Computed values

Compound & System & Method & Principal ¹⁴N hyperfine value (smallest in size) [MHz] & Principal ¹⁴N hyperfine value (middle in size) [MHz] & Principal ¹⁴N hyperfine value (largest in size) [MHz] & Core-polarization part of the isotropic ¹⁴N hyperfine coupling [MHz] \\
\hline
β-Si3N4 & Al_Si–Vac_N complex, charge -1, spin 1/2, on the N site with 3 Si at a mean 1.73 Å, about Cs symmetry, nucleus: N with 3 Si at 1.72 to 1.75 Å, 4.55 Å from the atom with the most spin & HSE06 & 25.8 & 26.2 & 38.6 & -3.70 \\